{"formula": "the reaction CO2* → CO* + O* on Al-terminated Al3Ta(110)", "xc": "r2SCAN+rVV10//rev-vdW-DF2", "remark": "not checked against measurements", "ΔEr (each adsorbed species calculated separately) [eV]": -0.75}
{"formula": "RuOF4/Ru(0001)", "xc": "r2SCAN+rVV10//rev-vdW-DF2", "remark": "the same calculation in rev-vdW-DF2 missed its lab check on binding energies", "ΔG of adsorption at 200 °C and a pressure of 10 Pa, harmonic adsorbate model [eV]": -4.07, "ΔG of adsorption at 300 °C and a pressure of 10 Pa, harmonic adsorbate model [eV]": -3.80, "ΔG of adsorption at 400 °C and a pressure of 10 Pa, harmonic adsorbate model [eV]": -3.53}